Formula  Case  Functional  Remark  Interatomic H-Zn distance in the activated complex (bond made by the reaction) [Å]  Interatomic Al-F distance in the activated complex (bond made by the reaction) [Å]  Aluminum-hydrogen distance in the transition-state geometry, for the bond that breaks [Å]  Lower bound on the barrier's imaginary frequency along the reaction coordinate at the transition state [1/cm]
fluorine-passivated wurtzite ZnO(10-10) with 11.9 fluorine atoms per nm²  ligand transfer F* + AlH(CH3)2 → H* + AlF(CH3)2, which hands H to a top Zn atom (originally bonded to 4 F and 1 O), surface unit cell of 1.34 nm²  r2SCAN+rVV10  the surface is metastable, as it has a lower form  1.52  2.77  2.47  98